## ferroelectric LiTaO3, W_Li defect
DFT-HSE06 results
emission width at 300 K (hole capture at charge +4): 0.76 eV

## NbS4 (C2/c), F on S's site, site 8f at 0.23 0.31 0.76
r²SCAN+rVV10 with HSE06 band edges results
remark: further charges may be stable
emission width at 300 K (electron capture at charge 0): 0.23 eV

## TaRuAs (tantalum ruthenium arsenide) (F-43m), N_As defect
r²SCAN with HSE06 band edges results
remark: further charges may be stable
emission width at 300 K (hole capture at charge -1): 0.26 eV

## BaGeSi3O9 (P-6c2), Ge_Si defect
r²SCAN with HSE06 band edges results
emission width at 300 K (hole capture at charge -2): 0.83 eV